Simulation summary

At the rev-vdW-DF2 level, Nb adatom on Si-precovered (15.6 per nm²), Si-terminated NbSi₂(10-12) (surface cell area 1.53 nm²) (remark: the surface itself rearranges; the layer rearranges into a lower form than its reference; an adsorbed state may be short-lived; the layer has a lower arrangement that the search missed; the layer is metastable) shows a shortest interfacial Nb–Si bond, adsorbate Nb to surface Si of 2.48 Å.